[r²SCAN with spin–orbit coupling] NaHg2 (P6/mmm), r2SCAN structure (remark: the lattice has imaginary phonons at 295 K in one or more functionals): ⟨vF⟩ = 10.7 ×10⁵ m/s